First-principles data

ZrHf₃Li₂N₆ [Cm, monoclinic] by r2SCAN meta-GGA -> E_mix (ref. LiHf₂N₃ and LiZr₂N₃, both P3̄m1) 1.155 meV/atom
Zr₃HfLi₂N₆ [Cm, monoclinic] by SCAN (remark: doubtful: it includes the strain energy of another functional's geometry) -> E_mix (ref. LiHf₂N₃ and LiZr₂N₃, both P3̄m1) 1.804 meV/atom